Computed values

When an ordered monolayer of the thiol C6H6S (R-SH → RS* + ½ H2, R = phenyl) on bare CoSi2(111), ending in a Si-Co-Si trilayer (areal density 3.28 nm⁻², 2-molecule supercell) is calculated with rev-vdW-DF2 (remark: this kind of calculation missed its lab check; such changes were mostly too negative), the work function change upon coating is -1.47 eV.
When the aqueous equilibrium [Rh(NH3)(H2O)5]³⁺ + NH3 ⇌ [Rh(NH3)2(H2O)4]³⁺ + H2O is calculated with DLPNO-CCSD(T)/CBS//B3LYP-D4 plus ωB97M-V/SMD solvation with no outer waters (remark: the same calculation in ωB97M-V/SMD missed its lab check; the method's mean absolute error on like measurements is 9.5 log units), the binding constant expressed as log10 K at 25 °C is 15.5.
When the gas-phase reaction CH2CCHCHCHCCH → CH2CCHCCCCH + H2 is calculated with r²SCAN-D4//PBE0-D3(BJ) (remark: not checked against measurements), the ΔHr(T = 298 K) is 177.4 kJ mol⁻¹.
We ran r²SCAN+rVV10//rev-vdW-DF2 on Al(N(CH3)2)3 → Al(N(CH3)2)2 + N(CH3)2 (all species adsorbed, RuAl(110), Al/Ru termination) (remark: the same calculation in rev-vdW-DF2 missed its lab check; the slab's lower magnetic state isn't used) and found that its activation energy from the adsorbed reactant is 0.61 eV and its apparent activation energy relative to the gas-phase reactant is -2.70 eV.
When a Ga atom (bonded to 4 O; 3.34 Å from the defect) at an O vacancy holding one H (charge -1; as H on metal; the missing O was bonded to 1 In and 3 Zn; nearest metals In at 1.6 Å, Zn at 2.0 Å, Zn at 2.0 Å, Zn at 2.2 Å and Zn at 3.1 Å) in amorphous In-Ga-Zn-O (In:Ga:Zn = 2:1:3) is calculated with DFT-r2SCAN (remark: such values missed their lab check; a learned potential made the glass; it may ionize in a larger cell; metals trap two of the electrons, and in HSE06 such forms are almost never as stable as charge +1), the gallium-71 quadrupolar coupling C_Q is 12.1 MHz and the asymmetry parameter η of the electric field gradient tensor is 0.28.
When Ca-Hf co-doped wurtzite AlN with 16.7% Ca and 16.7% Hf on the cation sites ((0001) film, -2% biaxial strain, one Al32Ca8Hf8N48 SQS, lowest-barrier unconstrained switching path found, 48 f.u.) is calculated with HSE06 on r²SCAN+rVV10 geometries (remark: not checked against measurements), the energy barrier for polarization reversal is 34.8 meV per formula unit.
When an O atom (bonded to 1 In, 1 Ga and 1 Zn; 2.79 Å from the defect) at an O vacancy with one H 2.1 Å away (charge -1; as H on metal; the missing O was bonded to 2 Ga and 1 Zn; the metals nearest to the vacant site are Ga at 1.4 Å, Ga at 1.4 Å, Zn at 2.1 Å, In at 3.1 Å and Zn at 3.1 Å) in amorphous In-Ga-Zn oxide (In:Ga:Zn = 1:1:2) is calculated with LAK on r²SCAN geometries (remark: such values missed their lab check; a learned potential made the glass; metals trap two of the electrons, and in HSE06 such forms are almost never as stable as charge +1), the C_Q(¹⁷O) is 4.85 MHz.
When the reactant complex of the gas-phase silylation Mo(N(CH3)2)4 + SiH2Cl2 → Mo(N(CH3)2)3(SiHCl2) + HN(CH3)2 (singlet) is calculated with ωB97X-D3(BJ), the entropy difference ΔS vs. free reactants (298 K, 1 bar) is -203.4 J/(mol K), the bond length d_Mo–Cl of the additional bond between the two reacting species is 2.70 Å, the bond order (Mayer) of the additional Mo···Cl bonding interaction between the reactants is 0.39, the bond length d_N–Si of the additional bond between the two reacting species is 1.97 Å, the bond order (Mayer) of the additional N···Si bonding interaction between the reactants is 0.62 and the Hirshfeld fragment charge (first reactant) is 0.22 e.
When the reaction Ni(tmeda)Cl2(g) + 2/7 O2(g) → Ni(s) + 6/7 tmeda(g) + 2/7 HCN(g) + 4/7 CO(g) + 2 HCl(g) (tmeda: tetramethylethylenediamine) is calculated with r²SCAN+rVV10//rev-vdW-DF2 (remark: this method missed its lab check, putting depositions too far uphill), the reaction energy (electronic) is 1.85 eV, the ΔrG at 200 °C, pi = 1 bar for every gas is -0.36 eV, the ΔrG at 300 °C, pi = 1 bar for every gas is -0.75 eV and the ΔrG at 400 °C, pi = 1 bar for every gas is -1.14 eV.
We ran DFT-HSE06 on fluorine interstitial near the heterointerface of an amorphous Al2O3 film on amorphous InGaZnO4 (amorphous Al2O3 layer, 0.2 Å away from interface 1, bonded to 2 aluminum atom(s) when the charge is +1 and 3 when it is -1) (remark: one site in one model; includes a wider rearrangement of the stack; involves a charge at which the stack's own anions bond to each other; the defect moves or rebonds away from this site; this method missed its lab check; includes rebonding) and found that its mass-weighted distortion ΔQ (+1/-1) is 23.6 amu^½ Å.
We ran HSE06 on r²SCAN geometries on an O atom (neighbours Ga at 1.85 Å (which has 3 O), Ga at 1.92 Å (4 O), Zn at 2.48 Å (5 O), In at 2.49 Å (6 O); 2.53 Å from the defect) at an O vacancy with one H 3.4 Å away (charge 0; as H on metal; the missing O was bonded to 2 In and 2 Ga; the metals nearest to the vacant site are Ga at 1.9 Å, In at 2.0 Å, Zn at 2.2 Å, Ga at 2.9 Å and Zn at 3.7 Å) in amorphous In-Ga-Zn-O (In:Ga:Zn = 3:2:1) (remark: a learned potential made the glass; this form is never the stable one in HSE06) and found that its s-projected atomic spin population (PAW sphere) is 0.006 electrons and its p-orbital spin population in the atom's PAW sphere is 0.055 electrons.
When N on O's site near the interface of amorphous HfO2 on amorphous In3GaZn2O8 (0.5 Å into the amorphous In3GaZn2O8 from interface 1, at a site bonded to 1 Ga + 1 Hf + 1 Zn) is calculated with DFT-HSE06 (remark: one site in one model; this method missed its lab check), the isotropic N-14 hyperfine coupling constant of the atom with the largest spin density, charge state +2 is 22.7 MHz.
When an N atom (in C4H13HfN2O; bonded to 2 C and Hf; one of 2 alike) of the adsorbed product of the step O-Hf(NMe2)3* + H2O → O-Hf(NMe2)2(OH)* + HNMe2 (earlier: Hf(NMe2)4 binds at O-H and loses NMe2 as HNMe2) on hydroxylated monoclinic ZrO2 (001) facet with 7.5 μ-OH groups per nm² (adsorbate coverage of 0.93 per nm²) is calculated with PBEsol ΔSCF on r²SCAN+rVV10 geometries (remark: its lab check passed, but had no case like this; the product may have lower forms), the N 1s binding energy (referenced to the vacuum level of the adsorbate-free surface, calibrated to one measured line) is 402.50 eV.
When a bilayer of BiTeBr (Te-Bi-Br from the bottom) on BiTeBr (Br-Bi-Te from the bottom) in AcB AcB stacking (atomic planes listed from the bottom, A/B/C for anions and a/b/c for cations) is calculated with r²SCAN+rVV10 (remark: not checked against measurements), the theoretical bandgap energy is 1.46 eV.
When Co replacing Al (CoAl) in tetragonal InAlP2 (indium aluminum phosphide) [P-4m2, No. 115] (dopant-favourable growth limit, (Δμ_Co, Δμ_Al) = (-0.38, -0.83) eV with respect to the elements) is calculated with r²SCAN with HSE06 band edges (remark: the defect may not keep this charge in a larger cell; not checked against measurements), the E_form at the VBM (q = +3) is 2.69 eV and the E_form at the VBM (q = +2) is 1.85 eV.
When an anatase TiO2/HfO2 (100) superlattice (2 then 2 cation planes, stress-free relaxation, s.g. P2/c, axes from the ideal anatase lattice) is calculated with DFT-PBEsol (remark: the same calculation in PBEsol on the r2SCAN+rVV10 structure missed its lab check; functionals give different space groups), the electronic contribution to the permittivity along a is 5.39, the optical dielectric constant along the b axis is 5.15 and the ε^∞_cc is 5.05.
When one adsorbed Ir atom on a (111)-oriented Au substrate compressed by 3% along both in-plane directions is calculated with transition-state theory on RPBE with r²SCAN+rVV10's prefactor (remark: not checked against measurements; functionals disagree on its spin), the single-path hopping rate in the most favourable direction at 25 °C is 1.7e+09 s⁻¹, the single-path hopping rate in the most favourable direction at 100 °C is 7.5e+09 s⁻¹, the single-path hopping rate in the most favourable direction at 250 °C is 4.2e+10 s⁻¹ and the single-path hopping rate in the most favourable direction at 400 °C is 1.1e+11 s⁻¹.
We ran HSE06 ΔSCF on r²SCAN geometries on P replacing Si complexed with Y replacing Hf (PSi–YHf) in tetragonal HfSiO4 [I4_1/amd, No. 141] (charge -2, atom: Y with 8 O at 2.22 to 2.39 Å, part of the defect) (remark: such values missed their lab check, which had only other elements) and found that its Y 3d core-level binding energy shift relative to substitutional Y on the Hf site in charge state -1 is -0.03 eV.
We ran transition-state theory with Eckart tunneling on PBE0-D3(BJ)//ωB97X-D3(BJ) on the bimolecular gas-phase abstraction step O + RhH(CO)4 → Rh(CO)4 + OH (remark: not checked against measurements; a lower saddle may exist; overstated, as the saddle lies below the reactants) and found that its log10 k_HPL at 100 °C (k in cm³/molecule/s) is -10.2, its log10 k_HPL at 200 °C (k in cm³/molecule/s) is -10.4, its log10 k_HPL at 300 °C (k in cm³/molecule/s) is -10.5 and its log10 k_HPL at 400 °C (k in cm³/molecule/s) is -10.5.
When the band of the torsion of OH bonded to Hf (one mode per cell) at the reacting site after the step O-HfI3* + H2O → O-HfI2(OH)* + HI (earlier: HfI4 binds at O-H and loses I as HI) on (101) surface of α-cristobalite SiO2 with 4.9 Q³ silanols/nm² (simulation cell of 1.6 nm²) is calculated with rev-vdW-DF2 (remark: not checked against measurements; the product may have lower forms; less sure, as it couples to atoms that were held), the per-cell infrared absorption intensity for light polarized normal to the surface is 11 km/mol.
We ran DFT-HSE06 on Si on Al's site next to Zr on Al's site in α-Al2O3 [R-3c] (charge -1, spin 1/2, about C1 symmetry, nucleus: O with 1 Si at 1.75 Å and 3 Al at 1.87 to 2.13 Å, 3.58 Å from the atom with the most spin) (remark: this charge is never the stable one) and found that its isotropic part of the ¹⁷O hyperfine tensor is -9.10 MHz, its A_dip(¹⁷O) (A∥ = A_iso + 2A_dip) is -1.01 MHz, its oxygen-17 quadrupole coupling constant (QCC) is 2.83 MHz, its ηQ is 0.78, its atomic spin population (Voronoi partitioning) is 0.008 electrons and its s-projected spin magnetization within the atom's PAW sphere is 0.001 electrons.
We ran r²SCAN+rVV10 on a parallel bilayer of MgCl2 on PtS2 with its upper layer shifted 5/12 of the cell's long diagonal from AbC CaB stacking (sites lettered from the bottom, anions upper-case, strained to a shared lattice, AbC AbC at 1/3) (remark: not checked against measurements) and found that its E_rel (reference: AbC AbC stacking) is 6.89 meV per unit cell, its interlayer distance between facing atomic planes is 3.178 Å and its electrostatic potential difference (vacuum above minus vacuum below) is 168.0 mV.
When the etch step Cl(g) → Cl (on its neighbour Si), with none of the surface's bonds parted (the first reaction of Cl• near the Si-Si back bond of (*GeCl)(*Si)2SiCl) on Si0.5Ge0.5(100)-(2×1), with one Cl on each dimer atom (near the site: one Si atom starts bonded to Si at 2.35, Ge at 2.38, Ge at 2.40, Ge at 2.40 Å, 1.22 nm² cell) is calculated with HSE06-D3(BJ)//r²SCAN+rVV10 (remark: this method missed its lab check on barriers; another bond may react more easily; its electronic state is in doubt; one random arrangement of the alloy; semilocal DFT tends to lower or remove radicals' barriers; the etchant has already bound at the start; the saddle covers only part of the step; the saddle may be that of another motion), the reverse activation energy is 0.28 eV.
When N2O adsorbed on Ru(0001) precovered with 1.9 (MeCp) per nm² (1.59 nm² cell) is calculated with rev-vdW-DF2 (remark: this method missed its lab check on clean surfaces), the Ead (negative = bound) is -1.40 eV.